[r2SCAN+rVV10 shifted to the HSE06 gap] monoclinic C₅H₃N₂S₂ [P2₁, no. 4]: threshold energy for direct absorption of 10 per micrometer = 1.61 eV, ideal PCE at 0.5 μm absorber thickness (direct transitions only) = 28.2 %
[r2SCAN+rVV10 shifted to the HSE06 gap] Cs2ThI6 [Fm-3m]: threshold energy for direct absorption of 10 per micrometer = 4.18 eV, linear absorption coefficient (direct transitions, 589 nm) = 0.00 per μm, ideal PCE at 0.5 μm absorber thickness (direct transitions only) = 0.0 %
[r2SCAN+U shifted to the HSE06 gap] Ca3Cr2Ti3O12 [Ia-3d]: threshold energy for direct absorption of 10 per micrometer = 5.53 eV, linear absorption coefficient (direct transitions, 589 nm) = 0.00 per μm, ideal PCE at 0.5 μm absorber thickness (direct transitions only) = 0.0 %
[r2SCAN+rVV10 shifted to the HSE06 gap] Cs2CuICl6 [I4/mmm]: threshold energy for direct absorption of 10 per micrometer = 0.87 eV, ideal PCE at 0.5 μm absorber thickness (direct transitions only) = 22.5 %
[r2SCAN shifted to the HSE06 gap] cubic K₂CeUO₆ (potassium cerium uranium oxide) [Fm-3m, no. 225]: threshold energy for direct absorption of 10 per micrometer = 4.25 eV, linear absorption coefficient (direct transitions, 589 nm) = 0.00 per μm, ideal PCE at 0.5 μm absorber thickness (direct transitions only) = 0.0 %
[r2SCAN+U shifted to the HSE06 gap] rhombohedral Cl₆FLi₄V [R3m, no. 160]: threshold energy for direct absorption of 10 per micrometer = 5.14 eV, linear absorption coefficient (direct transitions, 589 nm) = 0.00 per μm, ideal PCE at 0.5 μm absorber thickness (direct transitions only) = 1.4 %
[r2SCAN shifted to the HSE06 gap+SOC] rock-salt IRb: threshold energy for direct absorption of 10 per micrometer = 5.56 eV, linear absorption coefficient (direct transitions, 589 nm) = 0.00 per μm, ideal PCE at 0.5 μm absorber thickness (direct transitions only) = 0.0 %
[r2SCAN shifted to the HSE06 gap] tetragonal Rb₄LiCu₃F₁₂ (rubidium lithium copper fluoride) [I4/mmm, no. 139]: threshold energy for direct absorption of 10 per micrometer = 1.68 eV, ideal PCE at 0.5 μm absorber thickness (direct transitions only) = 29.7 %